Simulation summary

Crystal & Space group & System & Functional & Formation energy per atom [eV/atom] \\
\hline
Ag13IrPt12 & R-3, no. 148 & - & r²SCAN & -0.04 \\
Ti2TaAu2N2 & P63/mmc & - & r²SCAN & -1.02 \\
CuIr & P-3m1, no. 164 & NSP calculation & r²SCAN & 0.04 \\
AgF16Ga15O16 & P2, no. 3 & - & r²SCAN+rVV10 & -2.36 \\
VFeB6 & Pmn21 & - & r²SCAN & -0.33 \\
Na3LiMo6Se8 & R-3 & - & r²SCAN & -0.82 \\
B7C4N7 & Cc, no. 9 & - & r²SCAN & -1.01 \\
Al3O3(PO4) & P21/c & - & r²SCAN & -2.91 \\
C8S5Zr12 & R3m, no. 160 & - & r²SCAN & -1.33 \\
B2Co3Li & P6/mmm, no. 191 & - & r²SCAN & -0.08 \\
B3InNb2 & Cmmm, no. 65 & - & r²SCAN & -0.64 \\
Pb2SiO5 & C2/c & - & r²SCAN & -1.80 \\
Al13Ca3Gd9N4O44Si7 & C2, no. 5 & - & r²SCAN & -3.25 \\
2H-Se2V & P6_3/mmc, no. 194 & - & r²SCAN+D4 & -0.85 \\
As4GeHg2Sn & I-4, no. 82 & - & r²SCAN+rVV10 & -0.01 \\
Cr8Se13 & P-1, no. 2 & - & r²SCAN & -0.78 \\
Sc3Zr6Ga2Ge6Te & Pmmn & - & r²SCAN & -0.91 \\
chalcopyrite As2MgSi & I-42d, no. 122 & - & r²SCAN+rVV10 & -0.41 \\
Ag3C64Co16Li13O64 & R3m, no. 160 & - & r²SCAN & -0.78 \\
Al3SSeTe & P-1, no. 2 & - & HSEsol & -0.74 \\
CuLi15Ni4O32P8 & P1, no. 1 & - & r²SCAN+U & -2.37 \\
CoPRuSi & Pmn2_1, no. 31 & - & r²SCAN & -0.57 \\
Cl2CsF4RbTe & P-1, no. 2 & - & r²SCAN & -2.28 \\
Ba3O7Pb2 & P4_2/mnm, no. 136 & - & r²SCAN & -2.09 \\